Calculated properties

amorphous InGaZnO4 cooled from the melt at 270 K/ps, O atom (bonded to 1 In, 2 Ga and 1 Zn; 3.43 Å from the defect) at interstitial H (charge +1; as a hydroxyl; nearest metals Ga at 2.3 Å, In at 2.5 Å, Ga at 2.5 Å, Zn at 2.6 Å and Ga at 2.7 Å)
functional: HSE06 on r2SCAN geometries
remark: such values missed their lab check; a learned potential made the glass
quadrupole coupling C_Q of ¹⁷O: 2.98 MHz